Calculated properties

We ran r²SCAN+rVV10 on the (01-12) surface of LuInF6 (R-3) (atoms: as cut, against: GaAs) and found that its E_vac − E_VBM (slab's XC functional) is 10.90 eV, its electron affinity calculated with the slab's functional is 5.36 eV, its barrier for electrons from GaAs by the slab's functional is -1.27 eV, its barrier for holes from GaAs by the slab's functional is 5.77 eV and its limiting barrier from GaAs by the slab's functional is -1.27 eV.

We ran r²SCAN+rVV10 on the (0 1 1) surface of K₆CuBiO₂ (Cmmm) and found that its E_vac − E_VBM (slab's XC functional) is 2.76 eV and its electron affinity calculated with the slab's functional is 1.71 eV.

We ran r²SCAN+rVV10 on the (0001) surface of Al2TeSe (P-3m1) and found that its E_vac − E_VBM (slab's XC functional) is 5.25 eV and its electron affinity calculated with the slab's functional is 3.97 eV.

When the (10-14) surface of ScZnPO (R-3m) is calculated with r2SCAN meta-GGA, the E_vac − E_VBM (slab's XC functional) is 4.64 eV and the electron affinity calculated with the slab's functional is 3.85 eV.

We ran r²SCAN+rVV10 on the (10-10) surface of ScAlCO (P6₃mc) and found that its E_vac − E_VBM (slab's XC functional) is 4.17 eV and its electron affinity calculated with the slab's functional is 2.68 eV.

We ran r²SCAN+rVV10 on the (0001) surface of ilmenite-type magnesium metastannate and found that its E_vac − E_VBM (slab's XC functional) is 6.21 eV and its electron affinity calculated with the slab's functional is 2.68 eV.

When the (10-14) surface of geikielite (MgTiO3) (R-3) (against: Si) is calculated with r²SCAN+rVV10, the E_vac − E_VBM (slab's XC functional) is 7.68 eV and the electron affinity calculated with the slab's functional is 3.62 eV.

We ran r²SCAN+rVV10 on the (0 0 1) surface of CaBiO₂Cl (P2₁/m) and found that its E_vac − E_VBM (slab's XC functional) is 6.63 eV and its electron affinity calculated with the slab's functional is 2.71 eV.

We ran r²SCAN+rVV10 on the (0 0 1) surface of thorium nitride iodide (ThNI) (P4/nmm) and found that its E_vac − E_VBM (slab's XC functional) is 6.18 eV and its electron affinity calculated with the slab's functional is 3.14 eV.

We ran r²SCAN+rVV10 on the (100) surface of SnGeS2 (P21/m) and found that its E_vac − E_VBM (slab's XC functional) is 4.36 eV and its electron affinity calculated with the slab's functional is 3.49 eV.

We ran r²SCAN+rVV10 on the (2-1-12) surface of NaCaBiCl6 (P312) (against: GaAs) and found that its E_vac − E_VBM (slab's XC functional) is 7.50 eV and its electron affinity calculated with the slab's functional is 3.33 eV.